Calculations on ordered SnSe$_{0.5}$Te$_{0.5}$ (space group C2/m) with PBEsol yield a formation energy from the elements of -0.4 eV atom⁻¹.
With PBE+D3(BJ), we obtain for lithium sulfide (LiS) (space group P$\bar{6}$2m) (remark: doubtful: it includes the strain energy of another functional's geometry) a formation energy from the elements of -1.1 eV atom⁻¹.
With revTPSS, we obtain for hafnium titanium niobium nitride (HfTi$_3$NbN$_5$) (space group Imm2) (remark: doubtful: it includes the strain energy of another functional's geometry) a formation energy from the elements of -1.7 eV atom⁻¹.
Calculations on Cs3Mg3Br5Cl4 (space group P-1) with PBE (remark: doubtful: it includes the strain energy of another functional's geometry) yield a formation energy from the elements of -1.9 eV atom⁻¹.
With SevenNet-0 (machine-learned potential), we obtain for titanium niobium carbide (Ti$_2$NbC$_3$) (space group Immm) a formation energy from the elements of -0.8 eV atom⁻¹.
Calculations on ZnO (space group F-43m) with PBEsol yield a formation energy from the elements of -1.5 eV atom⁻¹. In the lab, ZnO (zincite, P63mc) shows a formation enthalpy of -348.3 kJ/mol (298 K).
With PET-OMAD-S (machine-learned potential), we obtain for tantalum telluride (TaTe$_4$) (space group P4/mcc) a formation energy from the elements of -0.3 eV atom⁻¹.
With rSCAN, we obtain for wurtzite-stannite Cu$_2$MnGeS$_4$ (remark: doubtful: it includes the strain energy of another functional's geometry) a formation energy from the elements of -0.6 eV atom⁻¹.
With PBEsol, we obtain for titanium niobium germanide (TiNbGe$_2$) (space group Cmmm) a formation energy from the elements of -0.4 eV atom⁻¹.
Calculations on Ge$_7$Si$_5$ (space group P3m1) with PBEsol yield a formation energy from the elements of 0.0 eV atom⁻¹.
With AM05, we obtain for yttrium aluminum nitride (YAl$_5$N$_6$) (space group C2/m) (remark: doubtful: it includes the strain energy of another functional's geometry) a formation energy from the elements of -1.2 eV atom⁻¹.
Calculations on Pd2GeSi (space group Pmc21) with PBE yield a formation energy from the elements of -0.5 eV atom⁻¹.
Calculations on ordered Ga$_{0.5}$Al$_{0.5}$P$_{0.5}$Sb$_{0.5}$ (space group R3m) with SevenNet-l3i5 (machine-learned potential) yield a formation energy from the elements of -0.2 eV atom⁻¹.
With r2SCAN+rVV10, we obtain for In$_2$Ga$_3$AlSb$_3$As$_3$ (space group Cm) (remark: doubtful: it includes the strain energy of another functional's geometry) a formation energy from the elements of -0.3 eV atom⁻¹.
Calculations on Ti$_2$TaPd$_3$Si$_2$Ge (space group Pm) with LAK (remark: doubtful: it includes the strain energy of another functional's geometry) yield a formation energy from the elements of -0.6 eV atom⁻¹.
With SevenNet-l3i5+D3(BJ) (machine-learned potential), we obtain for a sheet of ordered W$_{0.5}$Mo$_{0.5}$SSe (space group Pm) (1-layer) a formation energy from the elements of -0.7 eV atom⁻¹.
With PET-OMat-S (machine-learned potential), we obtain for ordered In$_{0.25}$Ga$_{0.75}$Sb$_{0.25}$As$_{0.75}$ (space group Amm2) a formation energy from the elements of -0.2 eV atom⁻¹.
With PBE, we obtain for rock-salt AlN a formation energy from the elements of -1.2 eV atom⁻¹. Experiment gives AlN (wurtzite, P63mc) a formation enthalpy of -318.4 kJ/mol, or -1.65 eV/atom (300 K).
With PBEsol, we obtain for ordered Hf$_{0.5}$Ti$_{0.5}$Si$_{0.5}$Ge$_{0.5}$ (space group Pm) a formation energy from the elements of -0.8 eV atom⁻¹.
Calculations on Cu$_3$VSe$_3$S (space group R3m) with PBE yield a formation energy from the elements of -0.5 eV atom⁻¹.
With PET-MAD-S 1.6 (machine-learned potential), we obtain for cadmium chloride (CdCl$_2$) (space group P$\bar{4}$m2) (remark: doubtful: it includes the strain energy of another functional's geometry) a formation energy from the elements of -1.3 eV atom⁻¹. Measurements on CdCl2 (C19, R-3m) find a formation enthalpy of -391.5 kJ/mol (298.15 K).
With LDA, we obtain for BiSbSeTe$_2$ (space group C2/m) (remark: doubtful: it includes the strain energy of another functional's geometry) a formation energy from the elements of -0.3 eV atom⁻¹.
Calculations on ZrNiAl intermetallic (space group P$\bar{6}$2m) with LDA (remark: doubtful: it includes the strain energy of another functional's geometry) yield a formation energy from the elements of -0.7 eV atom⁻¹.
Calculations on CoAl$_2$ intermetallic (space group P2/m) with RPBE (remark: doubtful: it includes the strain energy of another functional's geometry) yield a formation energy from the elements of -0.3 eV atom⁻¹.
Calculations on BaAlSiH (space group P3m1) with MACE-MPA-0 (machine-learned potential) yield a formation energy from the elements of -0.5 eV atom⁻¹.
With PBEsol, we obtain for NiPdGe2 (space group Pmn21) a formation energy from the elements of -0.4 eV atom⁻¹.
Calculations on yttrium gallium scandium nitride (YGa$_3$Sc$_6$N$_{10}$) (space group Pm) with PBEsol yield a formation energy from the elements of -1.4 eV atom⁻¹.
Calculations on a sheet of 1T-TiSe$_2$ (1-layer) with PBE (remark: doubtful: it includes the strain energy of another functional's geometry) yield a formation energy from the elements of -1.1 eV atom⁻¹.
With WC, we obtain for a sheet of tin platinum selenide (SnPtSe$_4$) (remark: doubtful: it includes the strain energy of another functional's geometry) a formation energy from the elements of -0.3 eV atom⁻¹.
With LDA, we obtain for Hf3ZrSe8 (space group C2/m) (remark: doubtful: it includes the strain energy of another functional's geometry) a formation energy from the elements of -1.3 eV atom⁻¹.
Calculations on ordered In$_{0.25}$Ga$_{0.75}$Sb (space group P$\bar{4}$3m) with LDA yield a formation energy from the elements of -0.1 eV atom⁻¹.
With PBE, we obtain for MnP-type NiSi a formation energy from the elements of -0.5 eV atom⁻¹. When it is measured, the formation enthalpy is -20.5 kcal/mol (298 K, listed as formation energy).